First-principles data

According to r2SCAN, F interstitial in low-density amorphous InGaZnO4 (4.75 g/cm³) (charge -1, as a fluoride ion, with F bonded to Zn at 2.19 Å, In at 2.22 Å, Zn at 2.37 Å) (remark: a learned potential made the glass) has a highest harmonic wavenumber of the defect's atoms, with the host held of 323 cm-1 and a Bader charge of that F of -0.82 e.